DFT results

Pb₃CdTeSe₃ in Cm, using the Pb₃GeTeSe₃ cell parameters by PBE -> average nearest-neighbor distance 2.895 angstrom, average nearest-neighbor distance at the 3-coordinate Cd site 2.785 angstrom